Calculated properties

| compound | space group | functional | ΔH_f [eV atom⁻¹] |
|---|---|---|---|
| Ca2MnB6O12 | R-3 | PBE+U | -2.9 |